According to PBEsol, the vanadium gallium oxide VGa₂O₄ in Imma, orthorhombic has an electronic DOS in a window of about ±0.4 eV centered on the Fermi energy of 0.192 states/eV per atom and a spin polarization around the Fermi energy of 49.40 %. According to PBEsol, intermetallic Mg₄La₂AuAg in Amm2, orthorhombic (+3.6% biaxial strain in (010), no Poisson relaxation) has an electronic DOS in a window of about ±0.4 eV centered on the Fermi energy of 0.706 states/eV per atom, a strain energy of 19.75 meV atom⁻¹ and a ⟨σ∥⟩ (tension positive) of 3.377 GPa. At the vdW-DF-C09 level, W₃NbS₄Se₄ in Imm2, orthorhombic (uniaxial strain ε = +1% along [001]) shows an electronic DOS in a window of about ±0.4 eV centered on the Fermi energy of 0.303 states/eV per atom. According to r2SCAN+rVV10, tungsten disilicide in Pnma, orthorhombic (+1.6% biaxial strain in (001), no Poisson relaxation) has an electronic DOS in a window of about ±0.4 eV centered on the Fermi energy of 0.094 states/eV per atom. At the r2SCAN level, intermetallic RuCoNiAl₃ in P3̄m1, trigonal (P3̄m1-ordered, unlike-pair fraction 100%) shows an electronic DOS in a window of about ±0.4 eV centered on the Fermi energy of 0.409 states/eV per atom and a ΔE relative to the P3m1 configuration of -1.086 meV atom⁻¹. At the r2SCAN level, intermetallic Ta₆W₅Nb in Immm, orthorhombic (-1.5% isotropic strain within the (001) plane) shows an electronic DOS in a window of about ±0.4 eV centered on the Fermi energy of 0.820 states/eV per atom and a ⟨σ∥⟩ (tension positive) of -5.266 GPa. At the rev-vdW-DF2 level, PtVS₃Se in P3m1, trigonal (ferromagnetic configuration) shows an electronic DOS in a window of about ±0.4 eV centered on the Fermi energy of 0.451 states/eV per atom, a spin polarization around the Fermi energy of 55.42 % and a maximum local spin moment of 1.103 Bohr magnetons. According to rev-vdW-DF2, InAl₅Rh₂Y₆Ge₄ in Amm2, orthorhombic has an electronic DOS in a window of about ±0.4 eV centered on the Fermi energy of 0.306 states/eV per atom. At the r2SCAN level, intermetallic Fe₇Pd₉ in I4/mmm, tetragonal (+0.5% isotropic strain within the (110) plane) (remark: not the ground state) shows an electronic DOS in a window of about ±0.4 eV centered on the Fermi energy of 0.945 states/eV per atom, a spin polarization around the Fermi energy of -17.57 %, a maximum local spin moment of 3.436 Bohr magnetons, a strain energy of 0.535 meV atom⁻¹ and a ⟨σ∥⟩ (tension positive) of 1.256 GPa. At the optB88-vdW level, intermetallic MnFe₈Co₃Pd₄ in P4mm, tetragonal shows an electronic DOS in a window of about ±0.4 eV centered on the Fermi energy of 1.016 states/eV per atom, a spin polarization around the Fermi energy of -37.88 % and a maximum local spin moment of 2.848 Bohr magnetons. At the r2SCAN level, the tantalum titanium tungsten nitride Ta₂TiWN₂ in P2₁/m, monoclinic shows an electronic DOS in a window of about ±0.4 eV centered on the Fermi energy of 0.424 states/eV per atom. At the PBEsol level, SrMnNiGe2 in C2 shows an electronic DOS in a window of about ±0.4 eV centered on the Fermi energy of 0.659 states/eV per atom, a spin polarization around the Fermi energy of -11.40 %, a maximum local spin moment of 2.224 Bohr magnetons and a ΔE relative to the I4̄m2 configuration of 12.10 meV atom⁻¹. According to HSE06, ordered Mo₀.₂₅W₀.₇₅Rh₂ in Cm, monoclinic (Imm2-ordered) has an electronic DOS in a window of about ±0.4 eV centered on the Fermi energy of 0.529 states/eV per atom. According to PBEsol, In7Sn5 in Pmm2 (remark: doubtful) has an electronic DOS in a window of about ±0.4 eV centered on the Fermi energy of 0.457 states/eV per atom. At the r2SCAN level, intermetallic MgFeIr in Imma, orthorhombic (parallel spins) shows an electronic DOS in a window of about ±0.4 eV centered on the Fermi energy of 0.774 states/eV per atom, a spin polarization around the Fermi energy of -21.30 % and a maximum local spin moment of 2.686 Bohr magnetons. According to r2SCAN+SOC, intermetallic CrAl₂ in Pnma, orthorhombic (opposite spins on successive (010) layers) has an electronic DOS in a window of about ±0.4 eV centered on the Fermi energy of 0.447 states/eV per atom, a maximum local spin moment of 3.148 Bohr magnetons, a max. abs. orbital moment on a single atom of 0.011 Bohr magnetons and a total energy with respect to the ferromagnetically initialized calculation of -147.9 meV per Cr atom. According to HSE06+D3(BJ), Pt5SSe8Te in P3m1 (+2% biaxial strain in the (0001) plane) has an electronic DOS in a window of about ±0.4 eV centered on the Fermi energy of 0.245 states/eV per atom. According to r2SCAN, nickel monosilicide in Pmmm, orthorhombic has an electronic DOS in a window of about ±0.4 eV centered on the Fermi energy of 0.359 states/eV per atom and a ΔE relative to the Pmmn configuration of 160.8 meV atom⁻¹. At the r2SCAN level, ordered Cs₀.₅Rb₀.₅F₂ in Cmmm, orthorhombic shows an electronic DOS in a window of about ±0.4 eV centered on the Fermi energy of 0.722 states/eV per atom. At the PBEsol level, intermetallic CoPt₂Pd₅ in I4/mmm, tetragonal (opposite spins on successive (101) layers) shows an electronic DOS in a window of about ±0.4 eV centered on the Fermi energy of 1.551 states/eV per atom and a maximum local spin moment of 2.133 Bohr magnetons. At the PBEsol level, Ta2Re2STe7 in P3m1 (on the lattice of V2Re2STe7) shows an electronic DOS in a window of about ±0.4 eV centered on the Fermi energy of 0.756 states/eV per atom, a spin polarization around the Fermi energy of 5.13 % and a maximum local spin moment of 0.334 Bohr magnetons. At the LDA level, InSbSe₄ in P2/m, monoclinic shows an electronic DOS in a window of about ±0.4 eV centered on the Fermi energy of 0.572 states/eV per atom. At the r2SCAN level, intermetallic PdIn₂ in I4/mcm, tetragonal shows an electronic DOS in a window of about ±0.4 eV centered on the Fermi energy of 0.376 states/eV per atom. According to PBEsol, intermetallic NiTi in P31m, trigonal (uniaxial strain ε = +1% along [0001]) has an electronic DOS in a window of about ±0.4 eV centered on the Fermi energy of 1.161 states/eV per atom, a maximum local spin moment of 0.000 Bohr magnetons, a strain energy of 0.193 meV atom⁻¹ and an axial stress under uniaxial loading (tensile positive) of 0.848 GPa.